PET-OMAD-S+D3(BJ) (machine-learned potential) gives Bi2Te2S [#166] (+3.6% (0001) biaxial strain, out-of-plane dimension fixed) a lowest optical phonon frequency at Γ (imaginary shown as negative) of 37.32 cm-1.

PET-MAD-S 1.6 (machine-learned potential) predicts that Mg2HgSeTe2 [#119] ((001)-plane biaxial strain: +2.4%) has a lowest optical phonon frequency at Γ (imaginary shown as negative) of 35.49 cm-1.

PET-OMAD-S (machine-learned potential) predicts that Cs2TiBrI5 [#107] has a lowest optical phonon frequency at Γ (imaginary shown as negative) of 17.87 cm-1.

DFT (PBE) predicts that rutile hafnia ((001)-plane biaxial strain: -1.5%) has a lowest optical phonon frequency at Γ (imaginary shown as negative) of 94.49 cm-1.